Computed values

SrZnC [C2/m]
functional: DFT-r2SCAN
ε$_{2}$^inter(0.5 eV): 20
ε$_{2}$^inter(0.75 eV): 7.7
ε$_{2}$^inter(1 eV): 6.8
ε$_{2}$^inter(1.25 eV): 8.0
ε$_{2}$^inter(1.5 eV): 9.0
ε$_{2}$^inter(2 eV): 5.2

IrPd$_{3}$Pt$_{12}$ [P4/mmm, no. 123]
functional: DFT-r2SCAN
mean interband ε″ (800–2500 nm): 66

ZrRu$_{6}$Al$_{5}$ [Immm, no. 71]
functional: DFT-r2SCAN
ε$_{2}$^inter(3 eV): 12
ε$_{2}$^inter(5 eV): 9.2

Ti$_{6}$VO$_{12}$ [P$\bar{1}$, no. 2]
functional: r2SCAN+U
ratio of bulk to shear moduli (K/G): 2.43
longitudinal sound velocity: 8.35 km s⁻¹
v$_{t}$: 4.30 km s⁻¹
average speed of sound: 4.82 km s⁻¹
θ$_{D}$: 661 K
lower limit of lattice thermal conductivity: 2.0 W/(m K)

Hg$_{2}$Cd [I4/mmm, no. 139]
functional: DFT-r2SCAN
Drude plasma energy ħΩ_p: 7.73 eV
rms electron group velocity at E$_{F}$: 13.8 ×10⁵ m/s
ρ·λ: 11.7 ×10⁻¹⁶ Ω m²
min. plasma freq.: 7.34 eV
maximum plasma frequency: 8.45 eV
best-axis ρλ: 9.82 ×10⁻¹⁶ Ω m²

Ni6IrPd [P4/mmm]
functional: DFT-r2SCAN
electric field gradient V$_{zz}$ at Pd: -0.50 ×10²¹ V/m²
Pd-site field-gradient asymmetry parameter: 0.00
modulus of the palladium nuclear quadrupole coupling e²Qq/h: 7.91 MHz
highest zero-field quadrupole resonance frequency of the Pd nuclei: 2.37 MHz

Zr$_{2}$PtGa [P2$_{1}$/m, no. 11]
functional: DFT-r2SCAN
avg. Bader charge (Zr): 1.59 e
avg. Bader charge (Pt): -2.23 e
avg. Bader charge (Ga): -0.96 e

Zr$_{4}$GeC$_{2}$Sb [P$\bar{6}$m2, no. 187]
functional: DFT-r2SCAN
C 2p-band center vs. E$_{F}$ (occupied states): -3.37 eV
occupation n_5s per Sb atom: 1.6
Sb 5s-band center vs. E$_{F}$ (occupied states): -10.04 eV
occupation n_5p per Sb atom: 3.5
Sb 5p-band center vs. E$_{F}$ (occupied states): -3.58 eV

BaMn2Ga9 [P6/mmm]
functional: DFT-r2SCAN
Mn–Ga nearest-neighbor distance: 2.35 angstrom
Ba–Ga nearest-neighbor distance: 3.55 angstrom

Ba$_{2}$LaAu$_{6}$ [P6/mmm, no. 191]
functional: DFT-r2SCAN
modulus of the lanthanum nuclear quadrupole coupling e²Qq/h: 16.7 MHz
highest zero-field quadrupole resonance frequency of the La nuclei: 3.58 MHz

FeNi3 [P-6m2]
functional: DFT-r2SCAN
distance between nearest iron atoms: 2.48 angstrom
distance between nearest nickel atoms: 2.48 angstrom

Cs$_{2}$CeAcS$_{4}$ [P2/m, no. 10]
functional: r2SCAN+rVV10
ΔE$_{f}$: -2.15 eV atom⁻¹

Tl$_{3}$Bi$_{2}$CrTe$_{6}$ [C2/m, no. 12]
functional: r2SCAN+rVV10
⟨V$_{Bader}$⟩(Tl): 31.8 Å3
⟨V$_{Bader}$⟩(Bi): 26.8 Å3
⟨V$_{Bader}$⟩(Cr): 13.0 Å3
⟨V$_{Bader}$⟩(Te): 38.2 Å3

CoPd$_{6}$Ag [P4/mmm, no. 123]
functional: DFT-HSE06
calculated energy band gap: 0.00 eV

Tl$_{2}$MnGeCl$_{6}$ [R$\bar{3}$, no. 148]
functional: r2SCAN+U+rVV10
electron effective mass in the ab plane: 0.69 mₑ
m$_{e}$* along c: 0.64 mₑ

Mg$_{3}$MnTa$_{2}$N$_{6}$ [C2/m, no. 12]
functional: DFT-r2SCAN
avg. Bader charge (Mg): 1.73 e
avg. Bader charge (Mn): 1.37 e
avg. Bader charge (Ta): 2.56 e
avg. Bader charge (N): -1.94 e